Computed values

Formula, Space group, System, Functional, Remark, Result
the aqueous equilibrium [WO3(OH)]⁻ + C2H5NO2 ⇌ [WO2(C2H4NO2)(OH)2]⁻, -, "ligand, in any protonation state: glycinate", PBE0-D3(BJ)/SMD//B3LYP-D4 with no outer waters, "not checked against measurements, and ωB97M-V/SMD's mean absolute error on binding constants is 8.1 log units", log_10 K (25 °C) 1.7
Si(110) covered with hydrogen except at the reacting site, -, "band of the antisymmetric Si-H stretch of SiH3 bonded to Si (one mode per cell) at the reacting site after the step Si2H6(g) → Si2H5* + H* (at two bonded surface atoms (bare Si and bare Si)), 1.3 nm² cell", rev-vdW-DF2, the product may have lower forms, ν̃_harm 2155 cm⁻¹
Ni₂Al₃, #164, "off-center substitutional H at the Al site, the 2d Al site", r²SCAN, -, defect relaxation volume (180-site supercell) -2.2 Å³; minimum interatomic distance between the defect atom and Ni 1.61 Å; displacement of the H defect atom from its site center 1.13 Å; Bader net charge of the hydrogen atom forming the defect -0.31 e
single Al adatom at a B-type step on Al(111) with In in every other edge site, -, -, transition-state theory on PBEsol with r2SCAN+rVV10's prefactor, "the same calculation in r2SCAN+rVV10 missed its lab check on barriers; the adatom is metastable, as it's lower once it enters or rearranges the surface; the added element's arrangement is assumed", rate constant k(25 °C) per path for descent of the step by hopping 2700 s⁻¹; rate constant k(100 °C) per path for descent of the step by hopping 170000 s⁻¹; rate constant k(250 °C) per path for descent of the step by hopping 2e+07 s⁻¹; rate constant k(400 °C) per path for descent of the step by hopping 2.8e+08 s⁻¹
the reaction AlH(CH3)2Cl* + RuCl3* → Al(CH3)2Cl* + RuHCl3* on Al-terminated RuAl(100), -, -, harmonic transition-state theory on r2SCAN+rVV10//rev-vdW-DF2, "the same calculation in rev-vdW-DF2 missed its lab check on barriers; the barrier may be far too high, as the path may not begin at the reactant's lowest pose", base-10 logarithm of the per-site reverse rate constant in s⁻¹ at 300 °C and unit coverages 1.5
reaction of MoOCl₄ with Si₂Cl₆ to form MoO(SiCl₃)Cl₃ and SiCl₄ in the gas phase, -, -, ωB97M-V//ωB97X-D3(BJ), not checked against measurements, "molar reaction enthalpy ΔrH at T = 298 K -68.7 kJ mol⁻¹; ΔrG(100 °C, 1 bar) -68.3 kJ mol⁻¹; ΔrG(200 °C, 1 bar) -68.5 kJ mol⁻¹; ΔrG(300 °C, 1 bar) -68.9 kJ mol⁻¹; ΔrG(400 °C, 1 bar) -69.3 kJ mol⁻¹"
rutile SnO2, P42/mnm, "C on Sn's site, neutral, C relaxed off the site, like an interstitial beside a vacancy, averaged over directions", PBEsol (partly with r2SCAN force constants) + T-matrix and Boltzmann transport, the same calculation in r2SCAN missed its lab check, "κph (T = 300 K, n_def = 1 × 10¹⁷ cm⁻³) 38.3 W/m·K; phonon heat conductivity for 1 × 10¹⁸ defects per cubic centimetre at 300 K 37.8 W/m·K; kL (300 K, defect conc. 1e19 cm⁻³) 33.8 W/m·K; lattice contribution to the thermal conductivity at 300 K with 1 × 10²⁰ defects per cm³ 20.1 W/m·K; lattice thermal conductivity κL (300 K, 1e21 defects/cm³) 7.52 W/m·K"
gas-phase reaction Al(EtCp)(CH3)2 → Al(CH3)3 + cyclo[C(CH2)CHCHCHCH], -, -, r2SCAN+rVV10//PBE0-D3(BJ), "the same calculation in ωB97M-V missed its lab check on main-group barriers; a bond opens before this saddle, over an unknown barrier", single-step activation enthalpy at 298 K 169.0 kJ mol⁻¹